We ran r2SCAN on orthorhombic CuSbTeSe (Pnma) and found that its calculated EP at the smallest direct gap is 0.66 eV.

When tetragonal Cu2CdGeTe4 (I-42m) is calculated with r2SCAN+rVV10, the calculated EP at the smallest direct gap is 6.31 eV.